Computed values

| formula | symmetry | case | method | remark | mean lateral strain ε$_{lat}$ [%] |
|---|---|---|---|---|---|
| hexagonal ordered Hg$_{0.5}$Zn$_{0.5}$S | P6$_{3}$mc | +0.75% uniaxial strain along [1-100] | r²SCAN | - | -0.247 |
| Fe2Pt3Ni3 | P4mm | -1% uniaxial strain along [001] | PBEsol | doubtful | 0.306 |